Calculated properties

GGA-PBEsol gives a neutral Sc vacancy defect (4-fold site) in Sc₃Si₂ (space group P4/mbm) (30-atom supercell) a density of electronic states g(E) within roughly 0.4 eV on either side of the Fermi level of 0.902 states/eV per atom.

HSE06 gives Sn incorporated on the Bi sublattice in Pd₃AuBi₂Sb₆ (space group R-3) (on 1 of 8 sublattice sites) a density of electronic states g(E) within roughly 0.4 eV on either side of the Fermi level of 0.344 states/eV per atom.

r²SCAN gives Nb incorporated on the Ti sublattice in TiTa₅Al₂C₄ (space group P3m1) (on 1 of 4 sublattice sites) a density of electronic states g(E) within roughly 0.4 eV on either side of the Fermi level of 0.259 states/eV per atom.

r²SCAN+SOC predicts that Hf4Mn (space group I4/m) has a density of electronic states g(E) within roughly 0.4 eV on either side of the Fermi level of 0.907 states/eV per atom.

vdW-DF2 gives neutral interstitial B in Ta₃Cr (space group P4/mmm) (32-atom supercell) a density of electronic states g(E) within roughly 0.4 eV on either side of the Fermi level of 1.051 states/eV per atom.

GGA-PBEsol gives TaTi₅In₂ (space group I4/mmm) a density of electronic states g(E) within roughly 0.4 eV on either side of the Fermi level of 1.302 states/eV per atom, a largest normal-mode wavenumber at the simulation cell's Brillouin-zone center of 251.3 cm-1 and an energy relative to the composition-weighted average of Ti₃In and Ta₃In in their P4/mmm forms of -50.17 meV atom⁻¹.

GGA-PBEsol predicts that Ba2Ru7O18 (space group P-1) has a density of electronic states g(E) within roughly 0.4 eV on either side of the Fermi level of 0.628 states/eV per atom, a largest local magnetic moment (spin contribution) of 0.000 μB and a degree of spin polarisation around EF of -1.17 %.

rev-vdW-DF2 predicts that Mg incorporated on the Ca sublattice in Ca₂Rh₃Pt (space group R-3m) (on 1 of 8 sublattice sites) has a density of electronic states g(E) within roughly 0.4 eV on either side of the Fermi level of 0.842 states/eV per atom.

SCAN+rVV10 predicts that Ta₃Mo (space group Pmma) has a density of electronic states g(E) within roughly 0.4 eV on either side of the Fermi level of 0.938 states/eV per atom.

HSE06 predicts that a neutral Pd vacancy defect (next to 8 Mg and 2 Pd) in SrMg₉Pd₃ (space group P-1) (26-atom supercell) has a density of electronic states g(E) within roughly 0.4 eV on either side of the Fermi level of 0.403 states/eV per atom.

TASK gives a neutral Xe interstitial in Yb4As3 (space group I-43d) (28-atom cell) a density of electronic states g(E) within roughly 0.4 eV on either side of the Fermi level of 0.325 states/eV per atom.

GGA-PBEsol gives a neutral Sc vacancy defect (6-fold site) in Sc₂RhGeSi (space group C2/m) (30-atom supercell) a density of electronic states g(E) within roughly 0.4 eV on either side of the Fermi level of 0.539 states/eV per atom.

optB88-vdW predicts that La substituting for Ta (site 2 of 2) in 1T'-TaTe2 (space group C2/m) (11.1% La) (remark: doubtful: the cells may differ in a second way, such as a distortion that only some of them made, so their differences needn't come from the stated change) has a density of electronic states g(E) within roughly 0.4 eV on either side of the Fermi level of 0.473 states/eV per atom.

r²SCAN+SOC gives Sn incorporated on the Al sublattice in Ag₂ZnAlTe₄ (space group I-4) (on 1 of 4 sublattice sites) a density of electronic states g(E) within roughly 0.4 eV on either side of the Fermi level of 0.423 states/eV per atom.

OFR2 predicts that Al incorporated on the Sn sublattice (5-fold site) in Sr₂MgIr₄Sn₃ (space group P-4m2) (16.7% Al substitution) has a density of electronic states g(E) within roughly 0.4 eV on either side of the Fermi level of 0.401 states/eV per atom.

GGA-PBEsol gives GeSi₃C₃Sn (space group P3m1) a density of electronic states g(E) within roughly 0.4 eV on either side of the Fermi level of 0.159 states/eV per atom.

HSE06 gives Y₆Se₂S₃ (space group P-1) a density of electronic states g(E) within roughly 0.4 eV on either side of the Fermi level of 0.491 states/eV per atom.

BLYP predicts that CaLaNi₄In₂ (space group Pmm2) has a density of electronic states g(E) within roughly 0.4 eV on either side of the Fermi level of 0.731 states/eV per atom.

GGA-PBEsol predicts that a neutral Ca vacancy in Ca2TiPt3Si4 (space group P-4m2) (30-atom cell) has a density of electronic states g(E) within roughly 0.4 eV on either side of the Fermi level of 0.535 states/eV per atom.

mBEEF predicts that Ni incorporated on the Cu sublattice (next to 6 Cu, 3 Mg and 3 Sr) in SrMg₃Cu₈ (space group P3m1) (on 1 of 24 sublattice sites) has a density of electronic states g(E) within roughly 0.4 eV on either side of the Fermi level of 0.345 states/eV per atom.

HSE06 gives MoIr₂ (space group I4₁/amd) a density of electronic states g(E) within roughly 0.4 eV on either side of the Fermi level of 0.489 states/eV per atom.

r²SCAN predicts that Ti12AgZn3 (space group P4/mmm) has a density of electronic states g(E) within roughly 0.4 eV on either side of the Fermi level of 1.230 states/eV per atom.

HISS gives Ca₅Sn₂Sb (space group Fmmm) a density of electronic states g(E) within roughly 0.4 eV on either side of the Fermi level of 0.239 states/eV per atom.

r²SCAN-L predicts that a neutral Mg-on-Zr antisite (site 2 of 2) in MgZr₃ (space group Pmmn) (32-atom supercell) has a density of electronic states g(E) within roughly 0.4 eV on either side of the Fermi level of 1.103 states/eV per atom.

LDA predicts that a neutral Hf vacancy defect (site 2 of 2) in Hf₃Si (space group I4/mmm) (36-atom supercell) has a density of electronic states g(E) within roughly 0.4 eV on either side of the Fermi level of 0.884 states/eV per atom.

HSE06 predicts that V substituting for Ti in TiW7 (space group P4/mmm) (1 in 4) has a density of electronic states g(E) within roughly 0.4 eV on either side of the Fermi level of 0.327 states/eV per atom.

GGA-PBEsol gives a neutral Zn vacancy (next to 4 Ir and 8 Zn) in IrAu2Zn5 (space group C2/m) (32-atom cell) a density of electronic states g(E) within roughly 0.4 eV on either side of the Fermi level of 0.277 states/eV per atom.

GGA-PBEsol predicts that a neutral Zn-on-Ni antisite (site 3 of 5) in NbNi₁₄Zn (space group P4/mmm) (32-atom supercell) has a density of electronic states g(E) within roughly 0.4 eV on either side of the Fermi level of 1.303 states/eV per atom, a degree of spin polarisation around EF of -35.32 %, a net spin magnetization integrated over the cell of 8.544 μB and a largest local magnetic moment (spin contribution) of 0.668 μB.

GGA-PBEsol gives Zn incorporated on the Al sublattice (3-fold site) in PdAl₃ (space group P2₁/m) (on 1 of 36 sublattice sites) a density of electronic states g(E) within roughly 0.4 eV on either side of the Fermi level of 0.262 states/eV per atom.

GGA-PBEsol predicts that substitutional Y in Pa (space group I4/mmm) (on 1 of 32 sublattice sites) has a density of electronic states g(E) within roughly 0.4 eV on either side of the Fermi level of 2.306 states/eV per atom.

GGA-PBEsol predicts that Zr4C3P (space group P63/mmc) has a density of electronic states g(E) within roughly 0.4 eV on either side of the Fermi level of 0.236 states/eV per atom.

r²SCAN+D3(BJ)-ATM gives a neutral Hf vacancy defect in HfMoO₄ (space group Cmmm) (24-atom supercell) (remark: doubtful: the average over energy may be far from the value at the Fermi level itself, and can even change the other way) a density of electronic states g(E) within roughly 0.4 eV on either side of the Fermi level of 0.139 states/eV per atom.